DFT results

| formula | symmetry | system | theory | remark | result | experiment |
|---|---|---|---|---|---|---|
| Ti3ZrO8 | #65 | - | r2SCAN+rVV10 | - | formation energy -3.44 eV per atom | - |
| Ga2TeSe | #156 | ultrathin sheet, 1 layer | PBE+D3(BJ) | doubtful | ionization energy 5.05 eV | - |
| NbTaLi2O6 | #146 | Vac_Nb^{0}, 40-atom cell | PBE | - | net spin moment of the cell 5 μB; largest spin moment on one atom 0.994 μB | - |
| HgSO4 | Pmn21 | sheet, 2 layers | PBE+D3(BJ) | - | mean distance to the nearest neighbour 1.607 Å; height between the outermost atoms 8.393 Å; mean spacing of the layers 4.906 Å | - |
| In2O3 | #12 | - | MACE-MPA-0 (machine-learned potential) | - | formation energy -1.66 eV per atom | In2O3 (C-M2O3 type, Ia-3): formation enthalpy = -926 kJ/mol, or -1.92 eV/atom (298 K) |
| InI | #63 | ultrathin sheet, 2 layers | PBE0@PBE | - | calculated smallest direct gap 2.894 eV | - |
| SnGe | #156 | - | r2SCAN+rVV10 | - | density of states within about 0.4 eV of the Fermi level 0.118 states/eV per atom | - |
| FeB-type NiY | - | - | SevenNet-0 (machine-learned potential) | - | formation energy -0.45 eV per atom | - |
| Al3YN4 | #12 | - | MACE-MPA-0 (machine-learned potential) | - | formation energy -1.19 eV per atom | - |
| AlAg | #6 | Zn_Al (site 2 of 4), 1 in 16 | r2SCAN | - | lattice constant a 5.568 Å; lattice constant b 2.922 Å; lattice constant c 8.050 Å; mean distance from the doped site to its 12 nearest neighbours 2.831 Å; change in volume per atom -0.319 % | - |
| Co3Fe | #15 | - | PBEsol | - | lattice constant a 8.527 Å; lattice constant b 4.925 Å; lattice constant c 4.282 Å; density 9.120 g/cm³; mean distance to the nearest neighbour 2.433 Å; β of the conventional cell 109.6 ° | - |
| Fe2Ni | P-3m1 | (10-10) surface, 14.0 Å film | PBEsol | - | density of states within about 0.2 eV of the Fermi level 1.146 states/eV per atom; spin polarisation near the Fermi level -68.08 %; largest spin moment on one atom 2.865 μB | - |
| BaSnO2 | P21/c | (010) surface, 16.4 Å film | HSE06@PBE | - | ionization energy 3.96 eV | - |
| alpha-MoSi2 | #139 | C_i^{0}, 27-atom cell | PBEsol | - | density of states within about 0.4 eV of the Fermi level 0.179 states/eV per atom | - |
| Ga2RuLi | - | (110)-cut slab, about 11 Å thick, with Ge for the outermost Ga | PBE | - | work function 4.25 eV | - |
| face-centered cubic Ru (110) | - | 6.7 Å film | EAM (force field) | - | surface energy 2.90 J/m² | - |
| MoWSSe3 | #156 | Vac_Se^{0} (site 3 of 3), 24-atom cell | r2SCAN | - | calculated gap between filled and empty levels 0.034 eV | - |
| Sc2CO | R-3m | (10-10) surface, 4.6 Å film | PBEsol | - | surface energy 2.74 J/m² | - |
| AlInSc6C2 | #123 | - | PBEsol | doubtful: the average over energy may be far from the value at the Fermi level itself, and can even change the other way | density of states within about 0.4 eV of the Fermi level 0.340 states/eV per atom | - |
| Fe2AsI | #99 | - | rev-vdW-DF2 | - | lattice constant a 3.589 Å; lattice constant c 6.132 Å | - |
| HgNa2O2 (100) | #139 | 6.9 Å film | HSE06@PBE | - | ionization energy 4.53 eV | - |
| ZrTi2HfO8 | #38 | - | PBEsol | - | volume 10.3 Å³ per atom | - |
| ZrN (10-10) | #194 | 5.5 Å film | PBE | - | surface energy 1.95 J/m² | - |
| W2As3 | #12 | As_W^{0} (6-fold site), 30-atom cell, As-rich | r2SCAN | doubtful: it includes the strain energy of another functional's geometry | formation energy 2.46 eV | - |
| SnCsI2Br perovskite | #123 | - | HSEsol | - | calculated band gap 0.81 eV | SnCsI2Br (phase not stated): optical gap = 1.37 eV (Tauc plot) |
| face-centered cubic Ag (111) | - | 12.0 Å film | PBE | - | work function 4.43 eV | work function = 4.5 eV (single crystal, (111) face, 298 K, UPS secondary electron cutoff) |
| PtSe2 | - | Se_Pt^{0} in a sheet, 36-atom cell | PBE | - | electron affinity 4.44 eV | - |
| Mo5W2 (001) | #12 | 15.5 Å film | r2SCAN | - | work function 3.90 eV | - |
| PtSc2Li (110) | #225 | 6.9 Å film | r2SCAN | - | mean distance to the nearest neighbour 2.797 Å; distance between the film's outermost nuclei 6.927 Å; shortest distance between two atoms 2.664 Å | - |
| SnSi2CGe2 | #156 | - | PET-MAD-S 1.6 (machine-learned potential) | - | volume 19.4 Å³ per atom | - |
| MoW2NbS8 | #25 | Vac_W^{0} (site 2 of 2), 24-atom cell | PBE+D3(BJ) | - | density of states within about 0.4 eV of the Fermi level 0.588 states/eV per atom | - |
| Ga2ZnNa6 | #12 | - | PBEsol | - | density of states within about 0.4 eV of the Fermi level 0.429 states/eV per atom | - |